Simulation summary

## MgTiIrRh (F4̄3m, cubic), neutral antisite Ir on the Mg sublattice, 32-atom cell, chemical potentials of the pure elements
r²SCAN results
formation energy: 2.51 eV

## BaGeAs, (11-20) film, about 9 Å thick, with Sb for the outermost As
MS1 results
calculated band gap: 0.00 eV

## Te₂As₂Se (R3̄m, rhombohedral), sheet, 3-layer-thick film
HSE06+D3 results
mean distance to the nearest neighbour: 2.781 Å
height between the outermost atoms: 26.15 Å
mean spacing of the layers: 9.811 Å

## Nb6FeAs2 (P-62m)
optB88-vdW results
density of states within about 0.2 eV of the Fermi level: 0.767 states/eV per atom

## RuCo2Ni3Al6 (P2/m)
HSE results
calculated band gap: 0.00 eV

## CaFe4Al8 (C2/m)
GGA-PBEsol results
lattice constant a: 9.973 Å
lattice constant b: 8.629 Å
lattice constant c: 5.001 Å

## Pt₄Cu(110) slab (I4/m, tetragonal), d_slab = 4.3 Å
r2SCAN+SOC results
density of states within about 0.2 eV of the Fermi level: 1.472 states/eV per atom

## Zn₆SeTe₅ (Pm, monoclinic), neutral antisite Zn on the Te sublattice (site 2 of 5), 24-atom cell, chemical potentials of the pure elements
r2SCAN+SOC results
remark: doubtful: it includes the strain energy of another functional's geometry
formation energy: 3.59 eV

## zinc orthosilicate (Zn₂SiO₄) (I4̄2m, tetragonal), (100)-oriented surface, d_slab = 4.7 Å
LDA results
ionization potential: 7.89 eV

## YFeC (P42/mmc), Lu substituting for Y, 1 in 8
r²SCAN results
density of states within about 0.4 eV of the Fermi level: 0.637 states/eV per atom
spin polarisation near the Fermi level: -44.04 %
net spin moment of the cell: 12.88 μB
largest spin moment on one atom: 1.884 μB

## Sc3AlO (Pm-3m), Ga substituting for Al, 1 in 8
HSE results
density of states within about 0.4 eV of the Fermi level: 0.550 states/eV per atom

## Ba₂LaRuO₆ (R3̄, rhombohedral), O-site N, substitution level 1/18
optB88-vdW results
remark: not the ground state; doubtful: it includes the strain energy of another functional's geometry
substitution energy: 3.60 eV

## Cs₂MoOCl₅ (I4mm, tetragonal)
PBEsol+DMFT results
largest lasting moment of a d shell in the paramagnet: 0.937 μB
largest instantaneous moment of a d shell: 1.735 μB

## RhPd₃Ge₄ (Pm, monoclinic), neutral Pd vacancy (site 3 of 3), 32-atom supercell
r²SCAN results
remark: doubtful: the result may have an error that comes from the set-up or the analysis
mean outward shift of the defect site's first shell of neighbours: -0.053 Å

## antiperovskite Ba₃SnO (Pm3̄m, cubic), O-site P, substitution level 1/8
GGA-PBEsol results
remark: doubtful
substitution energy: 4.86 eV

## NiTi(100) slab (Pnma, orthorhombic), d_slab = 10.2 Å
GGA-PBEsol results
surface energy: 2.40 J/m²

## Ba₄AuGa (P4/mmm, tetragonal), Ba-site La (next to 5 Ba and 4 Ga), substitution level 1/16
HSE results
density of states within about 0.4 eV of the Fermi level: 0.832 states/eV per atom

## BaPdCu₅P₂ (P4/mmm, tetragonal), P-site O, substitution level 1/8
r²SCAN results
lattice constant a: 4.000 Å
lattice constant c: 9.016 Å
mean distance from the doped site to its 5 nearest neighbours: 2.391 Å
change in volume per atom: -3.206 %

## CaZnSn(001) slab (Pnma, orthorhombic), d_slab = 7.9 Å
r2SCAN+SOC results
remark: doubtful: it includes the strain energy of another functional's geometry
surface energy: 0.89 J/m²

## MgZnSSe(101̄0) slab (P6₃mc, hexagonal), d_slab = 10.4 Å
r²SCAN results
electron affinity: 3.49 eV

## CaY2Se4 (P2/m), Te substituting for Se (5-fold site), 1 in 16
rMS-RPBEl results
calculated widest gap near the Fermi level: 1.481 eV
calculated gap between filled and empty levels: 1.481 eV

## Zr3Ni4BiAsSb2 (I222)
HSE results
energy of mixing from Zr3Ni4Bi2Sb2 and Zr3Ni4As2Sb2 in the I-42m structure: 11.04 meV/atom

## Sc₂ZnGa, (110) film, film thickness ~9 Å
WC results
density of states within about 0.2 eV of the Fermi level: 0.916 states/eV per atom

## CoPt₅Ni₄(110) slab (P4/mmm, tetragonal), d_slab = 7.6 Å
r²SCAN results
net magnetic moment: 0.78 μB per atom